Calculated properties

We ran DFT-LDA on a thin film exposing the (11-20) face of ordered GaP0.5Sb0.5 (thickness ≈ 8 Å, indexed as {110} in the underlying cubic cell, As substituted for the outermost Sb) and found that its calculated smallest direct gap is 1.120 eV.